Simulation summary

ωB97M-V//ωB97X-D3(BJ) predicts that the gas-phase dissociation ZnEt2(PMe3)⁻ (in loosely held pieces) → ZnEt(PMe3)⁻ (as loosely held pieces) + C2H5 (remark: not checked against measurements; the ion is at best metastable; a dipole-bound anion wouldn't show in this basis) has a dissociation energy (T = 0 K) of 1.55 eV.
LDA on r²SCAN+rVV10 geometries predicts that a shorted capacitor of polar (Pca21) Hf0.5Zr0.5O2 (001) between Mo(110) electrodes (8 cation planes thick, ordered alloy, bcc Mo strained to fit the film, abrupt single-domain model, polarization counted from cubic fluorite, with 1/2 O removed and 1/2 N added for each outermost cation at its top interface, polarized toward the top interface) (remark: not checked against measurements) has an E_⊥ in the film (normal to the film plane, negative if opposing P) of -1.4 MV/cm.